DFT results

Calculations on a 2D form of rhombohedral BiSbSeTe2 (R3m) (number of layers: 2) with PBE+D3(BJ) yield a cleaving energy of 0.5 J/m^2.
Calculations on a 2D form of monoclinic germanium phosphide (C2/m) (number of layers: 2) with PBE+D3(BJ) yield a cleaving energy of 0.6 J/m^2.
With PBE+D3(BJ), we obtain for a 2D form of rhombohedral hafnium nitride iodide (R-3m) (1 ML) a cleaving energy of 0.4 J/m^2.
Calculations on a 2D form of monoclinic Hf2S3Se3Ti (Cm) (1 ML) with r2SCAN+D3(BJ) yield a cleaving energy of 0.3 J/m^2.
Calculations on a 2D form of hexagonal lead(II) bromide (P6_3mc) (1 ML) with rVV10 yield a cleaving energy of 0.2 J/m^2.
With PBE+D3(BJ), we obtain for a sheet of Ga2TeSe (P-3m1) (1 layer) a cleaving energy of 0.3 J/m^2.
Calculations on a 2D form of orthorhombic bismuth(III) selenide (Pnma) (1 ML) with rVV10 yield a cleaving energy of 0.5 J/m^2.
With PBE+D3(BJ), we obtain for a 2D form of monoclinic PtSSe (P2_1/m) (number of layers: 2) a cleaving energy of 0.6 J/m^2.
With PBE+D3(BJ), we obtain for a 2D form of hexagonal gallium telluride (P6_3/mmc) (1 ML) a cleaving energy of 0.3 J/m^2.
Calculations on a 2D form of monoclinic ordered HfSe1.5S1.5 (Pm) (1 ML) with PBE+D3(BJ) yield a cleaving energy of 0.4 J/m^2.
With r2SCAN+D3(BJ), we obtain for a 2D form of monoclinic HfSSe (P2_1/m) (1 ML) a cleaving energy of 0.3 J/m^2.
Calculations on a sheet of α-SnO (P4/nmm) (3 layers) with LDA yield a cleaving energy of 0.5 J/m^2.
Calculations on a sheet of VSSe (P3m1) (3 layers) with PBE+D3(BJ) yield a cleaving energy of 0.6 J/m^2.
With vdW-DF-cx, we obtain for a 2D form of rhombohedral BiSbSnTe4 (R3m) (number of layers: 2) a cleaving energy of 0.4 J/m^2.
With PBE+D3(BJ), we obtain for a 2D form of orthorhombic tungsten ditelluride (1 ML) a cleaving energy of 0.6 J/m^2.
With r2SCAN+D3(BJ), we obtain for a sheet of 4Hb-TaSe2 (P63/mmc) (4 layers) (remark: doubtful: differences from other cells or methods may come from unequal k-meshes, smearings or other settings) a cleaving energy of 0.5 J/m^2.